BaSrTiSnO6 (space group F-43m)
functional: r2SCAN+rVV10
crystal density: 6.26 g/cc
signed distance to the hull of all other phases (positive above): 19 meV/atom
cohesive energy E_c: 5.99 eV/atom

TaWAs4 (space group Cm, monoclinic)
functional: rev-vdW-DF2
cell volume per atom: 17.6 A^3/atom